First-principles data

Calculations on the (10-10) face of In3CoSc3Ge2 (P-62m, No. 189) (thickness t = 18.2 Å) with optPBE-vdW yield a work function of 3.89 eV.

With DFT-PBEsol, we obtain for a neutral C monovacancy (VC) (next to 4 Nb and 2 Ti) in TaNb4TiC6 (P1, No. 1) (supercell of 36 atoms) a density of states within about 0.4 eV of the Fermi level of 0.336 states/eV per atom.

Calculations on a substitutional Bi impurity at the Ti site (BiTi) (site 2 of 2) in Ni3Ti-type Pd3Ti (1 of 12 replaced) with DFT-r2SCAN yield a lattice constant a of 5.534 Å, a lattice constant c of 9.029 Å, a mean distance from the doped site to its 12 nearest neighbours of 2.852 Å and a change in volume per atom of 1.415 %.

With SevenNet-l3i5 (machine-learned potential), we obtain for Au2Cu8Si (C2/m) a bulk modulus of 141 GPa.

Calculations on InZnCaBa (F-43m, No. 216) with PET-OMat-S (machine-learned potential) yield a volume of 32.4 Å³/atom.

Calculations on a substitutional Si impurity at the As site (SiAs) (site 2 of 4) in Ga8N3As4Sb (P3m1, No. 156) (dopant: Si, 25%) with SCAN yield a density of states within about 0.4 eV of the Fermi level of 0.149 states/eV per atom.

With DFT-r2SCAN, we obtain for the (110) surface of HgSe (Pmn21) (7.8 Å film) (remark: doubtful: it includes the strain energy of another functional's geometry) a surface energy of 0.04 J/m2.

With DFT-r2SCAN, we obtain for the (100) face of SnPbO3 (C2/m, No. 12) (thickness t = 12.5 Å) an ionization energy of 6.81 eV.

With DFT-r2SCAN, we obtain for GaGeSb (P-3m1) a lattice constant a of 4.237 Å and a lattice constant c of 10.42 Å.

Calculations on okayamalite (Ca2B2SiO7) with DD-r2SCANH yield a theoretical widest gap near the Fermi level of 9.626 eV and a theoretical gap between filled and empty levels of 9.626 eV.

Calculations on the neutral H interstitial (H_i) in InCu6Ag (P-6m2, No. 187) (supercell of 24 atoms) with DFT-r2SCAN yield a largest shift of a host atom of 0.049 Å.

Calculations on a substitutional O impurity at the N site (ON) (next to 3 Al and 3 Y) in Al2Sc2Y3N7 (C2/m, No. 12) (1 of 21 replaced) with MACE-MPA-0 (machine-learned potential) yield a substitution energy of -3.20 eV.

With PBEsol+D3(BJ), we obtain for the (100) face of AgSrGe3 (I4mm, No. 107) (thickness t = 9.1 Å) (remark: doubtful: it includes the strain energy of another functional's geometry) a surface energy of 1.00 J/m2.

With DFT-r2SCAN, we obtain for a substitutional Si impurity at the Ge site (SiGe) (site 1 of 8) in FeY4Ge8 (Pmm2, No. 25) (1 of 16 replaced) a density of states within about 0.4 eV of the Fermi level of 0.417 states/eV per atom and a spin polarisation near the Fermi level of -16.11 %.

Calculations on a neutral Te monovacancy (VTe) (site 4 of 9) in InSb5Te9 (P3m1, No. 156) (45-atom cell, μi = μi(pure element)) with DFT-HSE06 (remark: doubtful: it includes the strain energy of another functional's geometry) yield a formation energy of 1.51 eV.

With MVS, we obtain for InNbO4 (P2/c) a theoretical widest gap near the Fermi level of 4.102 eV and a theoretical gap between filled and empty levels of 4.102 eV.

With DFT-PBEsol, we obtain for the (110) face of Ru3Nb2Y (P4/mmm, No. 123) (thickness t = 8.9 Å) a work function of 4.04 eV.

Calculations on a substitutional Ge impurity at the P site (GeP) (next to 3 Al and 1 In) in Al5InN3P3 (P3m1, No. 156) (1 of 12 replaced) with r2SCAN-L (remark: doubtful: it includes the strain energy of another functional's geometry) yield a substitution energy of 1.87 eV.

Calculations on Ru substituting for Fe in L12 Ni3Fe (Pm-3m) (1 in 8) with r2SCAN+rVV10 yield a substitution energy of 0.95 eV.

With DFT-PBEsol, we obtain for a substitutional F impurity at the O site (FO) (site 1 of 3) in keatite (SiO2) (P43212, No. 96) (1 of 24 replaced) a substitution energy of 2.62 eV.

With DFT-PBEsol, we obtain for a neutral Ga monovacancy (VGa) in Ga2Mn2YC (P4/mmm, No. 123) (24-atom cell, μi = μi(pure element)) a formation energy of 2.02 eV.

Calculations on Ni3CoTi4Si4 (Pm, No. 6) with PET-OMat-S (machine-learned potential) yield a formation energy of -0.82 eV/atom.

With DFT-r2SCAN, we obtain for Cu2C2N2SeS (Cm, No. 8) a formation energy of 0.15 eV/atom.

Calculations on CuPt4Fe3 (P4/mmm, No. 123) with rMS-RPBEl yield a density of states within about 0.4 eV of the Fermi level of 0.651 states/eV per atom, a spin polarisation near the Fermi level of -31.38 % and a largest spin moment on one atom of 3.104 μB.

Calculations on AlIn2ScN4 (Pm, No. 6) with DFT-PBEsol yield a formation energy of -0.78 eV/atom.

With rMS-RPBEl, we obtain for Fe4ZrGe2 (P42/mnm, No. 136) a net magnetic moment of 0.62 μB/atom.

Calculations on Au3Co2Hf3 (P-62m, No. 189) with DFT-r2SCAN yield a lattice constant a of 6.973 Å, a lattice constant c of 3.187 Å, a density of 15.39 g/cm³, a mean distance to the nearest neighbour of 2.669 Å and a shortest distance between two atoms of 2.626 Å.

Calculations on a (110)-oriented slab of AlWTaTi (film thickness ~12 Å) with DFT-HSE06 yield a theoretical band gap of 0.00 eV.

Calculations on a neutral Ag-on-Al antisite defect (AgAl) (site 1 of 2) in AlAg2 (P-62m, No. 189) (supercell of 27 atoms) with DFT-r2SCAN yield a mean outward shift of the defect site's first shell of neighbours of 0.033 Å and a largest shift of a host atom of 0.070 Å.

Calculations on the (11-20) face of CuPt-ordered Ga2PAs (thickness t = 7.8 Å) with DFT-r2SCAN yield a mean distance to the nearest neighbour of 2.358 Å, a distance between the film's outermost nuclei of 6.556 Å and a shortest distance between two atoms of 2.322 Å.

Calculations on a substitutional La impurity at the vanadium site (La_V) in paramontroseite VO2 (1 of 8 replaced) with vdW-DF-cx (remark: doubtful: it includes the strain energy of another functional's geometry) yield a substitution energy of -1.74 eV.

Calculations on the neutral O interstitial (O_i) in Pt2LaSrP2 (P63/mmc, No. 194) (36-atom cell, μi = μi(pure element)) with r2SCAN+D3(BJ) yield a formation energy of -2.98 eV.